First-principles data

Compound, Symmetry, Case, Functional, Remark, Result
tetragonal Mg2Rh5GeB2, "P4/mbm, #127", "(110)-oriented surface, terminated by half a layer of Ge over MgRh2", DFT (r2SCAN), -, tensile surface stress averaged over directions 1.7 N/m
BaZnPF, P4/nmm, Li on Zn's site, r2SCAN with HSE06 band edges, -, transition level above valence band (0/-1) 0.05 eV; transition level below conduction band (0/-1) 1.18 eV
orthorhombic distrontium silicide, -, "Na dopant on a Sr site, Wyckoff site 4c, atomic coordinates 0.15, 0.25, 0.58", r2SCAN with HSE06 band edges, -, transition level above valence band (0/-1) 0.01 eV; transition level below conduction band (0/-1) 0.81 eV
orthorhombic La2BiCuS5, "Pnma, #62", "(100)-oriented surface, terminated by S over Bi, from the bulk band edges", hybrid DFT (HSE06), -, ionization energy 5.5 eV
Remeika phase La3Rh4Sn13, -, "(100)-oriented surface, terminated by half a layer of Sn over 2 Sn and LaRh4", DFT (r2SCAN), -, work function 4.3 eV
rhombohedral Y6TeO12, "R-3, #148", Mg dopant on an Y site, r2SCAN with HSE06 band edges, -, zero phonon line (electron capture at charge 0) 3.34 eV; relaxation energy (electron capture at charge 0) 1.39 eV; mean phonon energy (electron capture at charge 0) 55 meV; lower bound on the Huang Rhys factor (electron capture at charge 0) 25.2; classical barrier to nonradiative capture (electron capture at charge 0) 0.69 eV; emission peak if radiative (electron capture at charge 0) 1.96 eV
Cu2BeSnSe4, I-4, "(110) surface, ending in half a plane of Se over CuBe, from the bulk band edges", hybrid DFT (HSE06), -, electron affinity 5.0 eV
monoclinic Ta5S8, "C2/m, #12", "(711)-oriented surface, terminated by 4 S over 5 Ta", r2SCAN+rVV10, -, work function 5.0 eV
monoclinic CuAlTeSe, "Cc, #9", "Fe dopant on a Cu site, growth conditions most conducive to defect formation", r2SCAN with HSE06 band edges, -, formation energy with Fermi level in mid gap 0.91 eV
hexagonal CePdTl, "P-62m, #189", -, DFT (r2SCAN), -, net moment 0.0 μB/atom
rhombohedral KPt2S3, "R-3m, #166", "P dopant on a S site, growth conditions most conducive to defect formation", r2SCAN with HSE06 band edges, -, formation energy with Fermi level at valence band top (charge +1) 0.54 eV; formation energy with Fermi level at valence band top (charge 0) 1.24 eV; formation energy with Fermi level at valence band top (charge -1) 2.51 eV
orthorhombic Ta2P, "Pnnm, #58", "(110)-oriented surface, terminated by P over Ta", DFT (r2SCAN), -, work function 4.3 eV
monoclinic Ag2B2Se3S, "C2, #5", "(210)-oriented surface, terminated by Se over AgB2Se, from the bulk band edges", hybrid DFT (HSE06), -, ionization energy 6.0 eV
orthorhombic CsOH·2H2O, "Pca2_1, #29", "Ba dopant on a Cs site, Wyckoff position 4a (0.15, 0.4, 0.39)", r2SCAN with HSE06 band edges, further charges may be stable, unpaired electrons (charge +1) 0.00; unpaired electrons (charge 0) 1
lautite (CuAsS), -, V in dilute solid solution, DFT (r2SCAN), it replaces Cu; with a chemical potential of -0.17 eV for the replaced atom, heat of solution from its element 0.00 eV
monoclinic LaNb3O9, "P2_1/m, #11", "(10-1)-oriented surface, terminated by La over 2 O, from the bulk band edges", DFT (r2SCAN), -, electron affinity 3.0 eV